Computed values

HfMnC (#189), (0001)-plane biaxial strain: -2.4% by DFT-PBEsol -> calculated band gap 0.00 eV
Li2YbErF8 (#82) by DFT-PBEsol (remark: 4f moments left out) -> net magnetization 0.25 Bohr magnetons per atom
Ba2FeH6 (#225) by optPBE-vdW -> hole effective mass (harmonic mean over directions) 7.286 m₀, median optical excitation energy 6.588 eV
pyrite platinum pernitride, uniaxial strain ∥ [001]: +1% by PET-OMat-S (machine-learned potential) -> strain-induced change in total energy 1.809 meV/atom, applied uniaxial stress (σ > 0 for tension) 6.176 GPa
BaYAs (#139) by DFT-PBEsol -> E_f -0.94 eV/atom
ZrTiMoN3 (#107) by DFT-PBEsol -> average volume per atom 10.4 Å3/atom
BaCuSn2 (#63) by DFT-PBEsol -> Debye temperature ΘD from the average sound velocity 233.2 K
Ge2Sn2SeTe3 (#12) by MACE-MPA-0 (machine-learned potential) -> average volume per atom 28.6 Å3/atom
Zr8W (#139), (001)-plane biaxial strain: +0.5% by DFT-r2SCAN -> calculated band gap 0.00 eV
CsCl-type cobalt monosilicide (#221), (001)-plane biaxial strain: -4.5% by DFT-PBEsol -> net magnetization 0.18 Bohr magnetons per atom
Sr2MnReO6 (#225), at 4 gigapascals by LAK (remark: doubtful) -> net magnetization 0.19 Bohr magnetons per atom; vs measured: Sr2MnReO6 (double perovskite, P21/c) at ambient pressure: saturation moment per atom 0.28 μB (4.2 K, at 5 T)
Cs3H2F (#139) by GW (G0W0 from PBEsol) -> calculated smallest direct gap 4.766 eV, median optical excitation energy 13.20 eV
Tl2AuI3Br2 (#2) by BEEF-vdW (remark: doubtful: it includes the strain energy of another functional's geometry) -> E_f -0.62 eV/atom
VCr7 (#139), at 6 gigapascals by DFT-PBEsol -> C33 557.0 GPa, C44 103.0 GPa, Poisson's ratio from the Hill-averaged bulk and shear moduli 0.305, longitudinal wave velocity of the polycrystalline aggregate 7.816 km/s, speed of sound (shear waves, polycrystal) 4.138 km/s, Debye temperature ΘD from the average sound velocity 617.4 K
SrBi2O4 (#12), (100)-plane biaxial strain: -1% by rev-vdW-DF2 -> average volume per atom 18.0 Å3/atom
Zr12ScAl5N6 (#189) by DFT-PBEsol -> E_f -1.18 eV/atom